Computed values

With r2SCAN+rVV10, we obtain for an initially clean TiO2-ended tetragonal SrTiO3(001) slab in which 5.0 O nm⁻² have each been replaced by 2 Br (A = 1.21 nm² per surface cell) (remark: a rebuilt layer, which a real surface needn't reach) an average Bader charge, before surface modification, on surface Sr atoms that receive 1 added Br of 1.62 e, a mean atoms-in-molecules (AIM) Bader charge after the modification for surface Sr having 1 added Br in its coordination shell of 1.61 e, an avg. Sr-O back bond length, surface before modification, intact bonds, surface Sr with 1 added Br of 2.694 angstrom and a mean Sr–O back-bond length after modification, intact back bonds of surface Sr bonded to 1 added Br of 2.753 angstrom.
With r2SCAN+rVV10, we obtain for Ge(110)–H (one H per surface Ge) after uptake of 8.8 O per nm² (A = 1.36 nm² per surface cell) an average Bader charge, before surface modification, on surface Ge atoms that receive 1 added O of 0.31 e, a mean atoms-in-molecules (AIM) Bader charge after the modification for surface Ge having 1 added O in its coordination shell of 0.63 e, a mean Ge–Ge back-bond length before modification, for back bonds that stay intact, surface Ge bonded to 1 of the added O of 2.433 angstrom and a mean bond distance from surface Ge carrying 1 added O to its back-bonded Ge neighbors, intact bonds, after modification of 2.458 angstrom.
With r2SCAN+rVV10, we obtain for bare TaN(100) in the cubic structure following hydrogen adsorption, 15.6 × 10¹⁴ cm⁻² H added (A = 0.77 nm² per surface cell) (remark: a rebuilt layer, which a real surface needn't reach; r2SCAN+rVV10's magnetism here may be an artefact; the slab may be too thin; the starting surface has a lower form) an average Bader charge, before surface modification, on surface Ta atoms that receive 3 added H of 1.90 e, a mean atoms-in-molecules (AIM) Bader charge after the modification for surface Ta having 3 added H in its coordination shell of 1.68 e, an avg. Ta-N back bond length, surface before modification, intact bonds, surface Ta with 3 added H of 2.220 angstrom and a mean Ta–N back-bond length after modification, intact back bonds of surface Ta bonded to 3 added H of 2.351 angstrom.
With r2SCAN+rVV10, we obtain for HCl-covered 4H-SiC(11-20) (0.9 HCl per nm², starting from the bare surface) (A = 1.07 nm² per surface cell) an average Bader charge, before surface modification, on surface C atoms that receive 1 added H of -2.78 e, a mean atoms-in-molecules (AIM) Bader charge after the modification for surface C having 1 added H in its coordination shell of -2.20 e, an avg. C-Si back bond length, surface before modification, intact bonds, surface C with 1 added H of 1.799 angstrom and a mean C–Si back-bond length after modification, intact back bonds of surface C bonded to 1 added H of 1.868 angstrom.